DFT results

When orthorhombic MgAl3 (space group Cmmm) ((001) plane strained biaxially by +1.5%) is calculated with MEAM (force field), the lowest optical phonon at the zone centre (negative if imaginary) is 126.2 cm⁻¹. We ran revPBE on tetragonal WSi2 (space group I4/mmm) (-1.5% biaxial strain in the (100) plane, other dimensions held) and found that its lowest optical phonon at the zone centre (negative if imaginary) is 262.1 cm⁻¹. We ran r2SCAN on MoB2 (space group P63/mmc) and found that its lowest optical phonon at the zone centre (negative if imaginary) is 203.6 cm⁻¹. When cubic Hf3GeO8 (space group P-43m) is calculated with PBEsol, the lowest optical phonon at the zone centre (negative if imaginary) is 109.6 cm⁻¹, the mean electronic relative permittivity is 4.957, the long-wavelength refractive index (mean over directions) is 2.227 and the birefringence (extraordinary less ordinary index) is 0.000. When hexagonal Al2InGaS6 (space group P-6m2) is calculated with MACE-MPA-0 (machine-learned potential), the lowest optical phonon at the zone centre (negative if imaginary) is -176.5 cm⁻¹. We ran PET-OMAD-S (machine-learned potential) on trigonal AlWCO (space group P3m1) and found that its lowest optical phonon at the zone centre (negative if imaginary) is 81.98 cm⁻¹. When a sheet of GeSe2 (+0.8% biaxial strain in its plane) is calculated with PBEsol, the lowest optical phonon at the zone centre (negative if imaginary) is 97.39 cm⁻¹. When α-CaF2 is calculated with PBE, the lowest optical phonon at the zone centre (negative if imaginary) is 233.3 cm⁻¹, the mean electronic relative permittivity is 2.267, the long-wavelength refractive index (mean over directions) is 1.506 and the birefringence (extraordinary less ordinary index) is 0.000. Experimentally, it has an electronic permittivity of 2.06 (fluorite, at optical frequencies) and a refractive index of 1.43 (typical value). Experimentally, CaF2 (Fm-3m) has a size of the birefringence of 0.0025 (evaporated film, from columnar microstructure, optic axis normal to film).